Calculated properties

Crystal & Space group & Functional & Mean Bader basin volume V$_{Bader}$ of Ba [Å^3] & Mean Bader basin volume V$_{Bader}$ of Cu [Å^3] & Mean Bader basin volume V$_{Bader}$ of F [Å^3] \\
\hline
Cu$_{2}$Ba$_{3}$F$_{12}$ & Pnnm, orthorhombic & r²SCAN & 23.2 & 6.9 & 13.4 \\